Calculated properties

C2H5N4Cl (P21) was studied in r²SCAN + SOC, where its SOC-induced valence-band spin splitting equals 10 meV, its linear spin-splitting coefficient for holes equals 0.11 eV Å and its SOC-induced conduction-band spin splitting equals 0.00 meV.
ThMoB4 (Cmmm, No. 65) was studied in DFT (r2SCAN), where its σ_abs/V for a small spherical nanoparticle in water at λ = 400–700 nm equals 10 μm²/μm³ and its σ_abs/V for a small spherical nanoparticle in water at λ = 700–1350 nm equals 4.7 μm²/μm³.
CoFeCrO4 (Imma, No. 74) was studied in DFT (r2SCAN), where its mean local plus induced spin moment per Co atom equals 2.81 μ_B, its mean local plus induced spin moment per Fe atom equals 4.58 μ_B and its mean local plus induced spin moment per Cr atom equals 2.78 μ_B.
Within r²SCAN+rVV10, TlBi2 (P6/mmm, No. 191) is found to have a reflectivity at 450 nm of 63 %, a reflectivity at 550 nm of 67 %, a reflectivity at 633 nm of 76 % and a reflectivity at 650 nm of 75 %.
Cu2TaF8 (P-3m1, No. 164) was studied in r²SCAN+U, where its local magnetic moment on Cu equals 0.41 μ_B.
Within r²SCAN+rVV10 shifted to the HSE06 gap, Pb6WO6(BO3)2 (Cmcm, No. 63) is found to have an E_onset (direct absorption, α = 1/μm) of 3.77 eV, a theoretical absorption onset relative to the band gap of 0.57 eV, an E_onset (direct absorption, α = 10/μm) of 4.44 eV, a coefficient of direct absorption for 589 nm light of 0.00 per μm and an ideal solar cell efficiency for a 0.5 μm thick absorber with direct absorption only of 0.4 %.
Within hybrid DFT (HSE06), lanthanum formate (La(HCO2)3) (R3m, No. 160) is found to have a theoretical electronic band gap of 6.12 eV.
Within DFT (r2SCAN), NaBa3IrO6 (R-3c) is found to have a mean Bader basin volume V_Bader of Na of 8.4 Å^3, a mean Bader basin volume V_Bader of Ba of 23.6 Å^3, a mean Bader basin volume V_Bader of Ir of 11.2 Å^3 and a mean Bader basin volume V_Bader of O of 14.4 Å^3.
Zr4CoGe (P4/mcc) was studied in DFT (r2SCAN), where its mean Bader basin volume V_Bader of Zr equals 18.4 Å^3, its mean Bader basin volume V_Bader of Co equals 19.6 Å^3 and its mean Bader basin volume V_Bader of Ge equals 22.7 Å^3.
La2InGa (P4/mmm, No. 123) was studied in DFT (r2SCAN), where its elastic stiffness C11 equals 69.8 GPa, its elastic stiffness C12 equals 43.5 GPa, its elastic stiffness C13 equals 46.3 GPa, its elastic stiffness C33 equals 67.0 GPa, its elastic stiffness C44 equals 38.9 GPa and its elastic stiffness C66 equals 41.3 GPa.
Within DFT (r2SCAN), NbNi15Ge4 (P4/mmm, No. 123) is found to have an average volume per atom of 11.2 Å^3/atom.
Ta6Mo3Ir (P21/m, No. 11) was studied in DFT (r2SCAN), where its dNN(Ta–Mo) equals 2.73 Å, its dNN(Ta–Ir) equals 2.77 Å and its shortest Ta–Ta bond length equals 2.79 Å.
Within hybrid DFT (HSE06), Cu2CoF6 (C2/m, No. 12) is found to have a theoretical Eg (direct) of 4.22 eV.
Within r²SCAN + SOC, Ba6P2NF3 (C2/m, No. 12) is found to have a SOC-induced valence-band spin splitting of 0.00 meV, a linear spin-splitting coefficient for holes of 0.00 eV Å, a SOC-induced conduction-band spin splitting of 0.00 meV and a coefficient α of the linear-in-k spin splitting in the conduction band of 0.00 eV Å.
Within DFT (r2SCAN), Pd4Cu5Ge (P-1, No. 2) is found to have a Ge 4p orbital occupancy per atom of 2.9 and a mean energy of the filled germanium 4p states measured from the Fermi level of -4.63 eV.
Within DFT (r2SCAN), Mg4In5Sn2 (P2/m, No. 10) is found to have a mean Bader basin volume V_Bader of Mg of 7.7 Å^3, a mean Bader basin volume V_Bader of In of 31.8 Å^3 and a mean Bader basin volume V_Bader of Sn of 37.8 Å^3.
SrCa2SbN (P4/mmm) was studied in DFT (r2SCAN), where its hydrostatic bulk modulus equals 57.8 GPa.
Within DFT (r2SCAN), NbCuZnGa (Pmmm) (remark: metallic, and in good metals electrons carry most of the heat) is found to have a B/G ratio of 1.84, a longitudinal sound velocity of 5.57 km s⁻¹, a transverse speed of sound of 3.12 km s⁻¹, a Debye velocity of 3.48 km s⁻¹, a θD of 424 K and a minimum lattice thermal conductivity κ_min of 1.1 W/m-K.
Hf3Ti2Sb3 (P63/mcm, No. 193) was studied in DFT (r2SCAN), where its hafnium 5d density of states at the Fermi energy per eV per hafnium atom equals 1.09, its titanium 3d density of states at the Fermi energy per eV per titanium atom equals 1.12, its antimony 5s density of states at the Fermi energy per eV per antimony atom equals 0.023 and its antimony 5p density of states at the Fermi energy per eV per antimony atom equals 0.080.
Within r²SCAN+rVV10, Ba3TiS5 (I4/mcm, No. 140) is found to have a bulk modulus B of 44 GPa.
Within DFT (r2SCAN), Ca3Fe2Ni4 (C2/m, No. 12) is found to have a principal EFG component Vzz at the Fe site of 7.20 ×10²¹ V/m² and a quadrupole asymmetry parameter for iron of 0.64.
LaAuSnTe3 (Cmcm, No. 63) was studied in r²SCAN+rVV10 shifted to the HSE06 gap, where its real part of the refractive index for E ∥ a at 589 nm equals 5.56, its real part of the refractive index for E ∥ b at 589 nm equals 4.94 and its refractive index nc at 589 nm equals 4.32.
CdIn5Ga4 (P4/mmm, No. 123) was studied in DFT (r2SCAN), where its Re(ε) at 633 nm equals -47 and its ε2 at 633 nm equals 18.
Sr3Mg3In8 (Immm, No. 71) was studied in DFT (r2SCAN), where its elastic stiffness C44 equals 30.1 GPa, its elastic stiffness C55 equals 25.5 GPa and its elastic stiffness C66 equals 34.7 GPa.
AgCuSc2O4 (P-6m2, No. 187) was studied in DFT (r2SCAN), where its average volume per atom equals 13.2 Å^3/atom.
Zr2As2TeS (Imm2, No. 44) was studied in DFT (r2SCAN), where its Re(ε) at 633 nm equals 7.4 and its ε2 at 633 nm equals 14.
KNaSnS2 (C2/m) was studied in r²SCAN+rVV10, where its band center ε_3p − E_VBM of occupied S states equals -1.77 eV.
Within DFT (r2SCAN), FePd4Cu (Cmmm) is found to have a mean Bader basin volume V_Bader of Fe of 10.3 Å^3, a mean Bader basin volume V_Bader of Pd of 15.7 Å^3 and a mean Bader basin volume V_Bader of Cu of 10.9 Å^3.
CsLiGa2I8 (R-3, No. 148) was studied in r²SCAN+rVV10, where its theoretical Eg (direct) equals 3.03 eV and its theoretical energy gap including spin-orbit interaction equals 2.67 eV.
Y4Ga2O9 (Pbcn, No. 60) was studied in DFT (r2SCAN), where its m*h,∥c equals 1.9 m₀, its b-axis hole mass mh,b equals 7.9 m₀ and its hole effective mass along the a axis equals 17 m₀.
Within DFT (r2SCAN), Ba2CrNpS6 (C2/m, No. 12) is found to have a Ba 5p orbital occupancy per atom of 6.0, a band center ε_5p − E_VBM of occupied Ba states of -12.37 eV, a Cr 3d orbital occupancy per atom of 4.7, a band center ε_3d − E_VBM of occupied Cr states of -2.39 eV, a Np 6d orbital occupancy per atom of 2.8 and a Np 5f orbital occupancy per atom of 4.0.
Within DFT (r2SCAN), Zr2Ga3 (Fdd2, No. 43) is found to have a rigidity modulus of 74.7 GPa, an elastic modulus (E) of 186 GPa, a Poisson coefficient of 0.25, a density of 7.25 g/cm^3, a hydrostatic bulk modulus of 122 GPa and an A^U of 0.07.